{"compound": "3C-SiC", "space_group": "F-43m", "system": "interstitial Cl, charge +1, no free-carrier scattering, 1e20 defects/cm³", "method": "HSE06 (partly with r2SCAN force constants) + T-matrix and Boltzmann transport", "remark": "the same calculation in r2SCAN missed its lab check on dopants that give free carriers; the defect's scattering is probably a little low; may not be converged in the phonon mesh; from a small supercell, whose images affect the defect strongly", "lattice contribution to thermal conductivity at 300 K including boundary scattering with Lb = 20 nm [W/(m K)]": 30.6, "lattice contribution to thermal conductivity at 300 K including boundary scattering with Lb = 100 nm [W/(m K)]": 67.3, "lattice contribution to thermal conductivity at 300 K including boundary scattering with Lb = 1000 nm [W/(m K)]": 114}